DFT results

Task: estimate the r2SCAN result for ScZr9Al2 in P4/mmm.
Answer: E_f -0.2 eV per atom

Measurements on BaSnO3 (Pm-3m) find a highest zone-centre phonon of 723 cm⁻¹ (cubic perovskite, single crystal, LO3 mode, flux-grown, far-IR spectroscopy).
Q: What does r2SCAN give for cubic barium tin oxide (remark: without LO-TO splitting)?
A: The highest optical phonon frequency at Γ is 615 cm-1.